## I41/amd TiO2 (anatase) as a freestanding (100) slab 7 cation layers thick, bare
r²SCAN+rVV10 results
remark: not checked against measurements
diagonal component of the surface stress tensor along the 3.77 Å cell edge (tension positive): 2.88 N/m
surface stress σ_s perpendicular to the 3.77 Å cell vector (negative if compressive): 1.54 N/m
absolute shear surface stress along the 3.77 Å lattice vector: 0.00 N/m